Crystal; Symmetry; Case; Theory; Remark; Result
RuNi6Al7; P4/mmm, tetragonal; -; LDA (VWN); -; density of states N(E) averaged over approximately EF ± 0.4 eV 0.443 states/eV per atom
cubic Laves phase SrPd2; -; -; WC; -; density of states N(E) averaged over approximately EF ± 0.4 eV 0.432 states/eV per atom
HfTaNbC3; P3m1, trigonal; neutral C vacancy (VC) (next to 3 Hf and 3 Ta), 24-atom simulation cell; LAK; -; density of states N(E) averaged over approximately EF ± 0.4 eV 0.292 states/eV per atom
Ge3C; R3m, rhombohedral; Sb substitutional on Ge (SbGe) (next to 3 C), substituted fraction x = 1/21; GFN1-xTB (tight binding); -; density of states N(E) averaged over approximately EF ± 0.4 eV 0.185 states/eV per atom
Ti2Se2STe; P3m1, trigonal; -; LDA; -; "density of states N(E) averaged over approximately EF ± 0.4 eV 0.622 states/eV per atom; formation energy referenced to the P3m1 phases of Ti2Se3Te and Ti2S3Te 4.795 meV atom⁻¹"
LiHg; R-3m; neutral N interstitial, 32-atom cell; PBE+D3; -; density of states N(E) averaged over approximately EF ± 0.4 eV 0.296 states/eV per atom
WMoSi4; Cmme, orthorhombic; -; WC; -; density of states N(E) averaged over approximately EF ± 0.4 eV 0.114 states/eV per atom
Ta4N5; I4/m, tetragonal; neutral N self-interstitial (N(i)), 36-atom simulation cell; PBEsol; -; density of states N(E) averaged over approximately EF ± 0.4 eV 0.172 states/eV per atom
TaCo2Ag; P4/mmm; -; PBEsol; -; density of states N(E) averaged over approximately EF ± 0.4 eV 0.415 states/eV per atom
K2Pb3P; R-3m; -; r²SCAN+rVV10; doubtful; density of states N(E) averaged over approximately EF ± 0.4 eV 0.395 states/eV per atom
L12 PtAu3; Pm-3m, cubic; neutral Au vacancy (VAu), 32-atom simulation cell; r²SCAN; -; density of states N(E) averaged over approximately EF ± 0.4 eV 0.446 states/eV per atom
TiTaCN; R3m, rhombohedral; O substitutional on N (ON), O doping level: 14.3%; LDA; doubtful: the average over energy may be far from the value at the Fermi level itself, and can even change the other way; density of states N(E) averaged over approximately EF ± 0.4 eV 0.342 states/eV per atom
Mo2C (dimolybdenum carbide); Pbcn, orthorhombic; -; r²SCAN; -; density of states N(E) averaged over approximately EF ± 0.4 eV 0.522 states/eV per atom
Ti2NbCN2; Imm2, orthorhombic; P substitutional on N (PN) (site 2 of 2), P doping level: 25%; PBEsol; -; density of states N(E) averaged over approximately EF ± 0.4 eV 0.381 states/eV per atom
HfZr3CN3; Amm2, orthorhombic; Ti substitutional on Hf (TiHf), substituted fraction x = 1/4; r²SCAN; -; density of states N(E) averaged over approximately EF ± 0.4 eV 0.275 states/eV per atom
Co2PtNi3Si6; Pm; Pd substituting for Ni (site 1 of 3), 16.7% Pd; r²SCAN; -; density of states N(E) averaged over approximately EF ± 0.4 eV 0.259 states/eV per atom